* α-cristobalite SiO2(101) slab with 4.9 single Si–OH groups per square nanometer of surface, reaction Al-O-H* + InMe3 → Al-O-InMe2* + CH4 (next cycle's ligand exchange; following O-H* + AlMe3 → O-AlMe2* + CH4 and then O-AlMe2* + H2O → O-AlMe(OH)* + CH4 and then O-AlMe(OH)* + H2O → O-Al(OH)2* + CH4; the grafted Al is bonded to one O and one OH of the surface), 1.63 nm² cell: rev-vdW-DF2//r2SCAN+rVV10 (remark: r2SCAN+rVV10 missed its lab check on barriers; the reference surface relaxed to a lower form; the starting fragment isn't quite the equation's) reaction barrier with respect to the adsorbed initial state 0.36 eV, ΔE‡ relative to separated reactants -0.60 eV, E_a,rev (from adsorbed products) 1.53 eV
* H/Ge(110) at a coverage of one H on every top-layer Ge atom, etch step (*Ge)(*GeH)2GeI + HI(g) → (*GeH)2GeI2 + *GeH (HI breaking the Ge-Ge back bond), 1.36 nm² cell: rev-vdW-DF2//r2SCAN+rVV10 (remark: r2SCAN+rVV10 missed its lab check on barriers; other bonds change too) activation energy E_a with respect to the adsorbed reactant state 1.65 eV, E(TS) − E(separated reactants) 1.42 eV, reverse barrier height 1.73 eV, effective barrier (largest energy rise from an earlier to a later state along the pathway) 1.65 eV
* β-Si3N4(10-10) with 4.5 NH2 and 4.5 NH per nm², reaction N-H* + WF6 → N-WF5* + HF (first ligand exchange), 1.32 nm² cell: r2SCAN+rVV10 (remark: this method missed its lab check on barriers; other bonds change too) reaction barrier with respect to the adsorbed initial state 0.97 eV, ΔE‡ relative to separated reactants -0.32 eV, E_a,rev (from adsorbed products) 1.06 eV, overall activation energy (maximum energy increase from any state to any later state, including desorption) 0.97 eV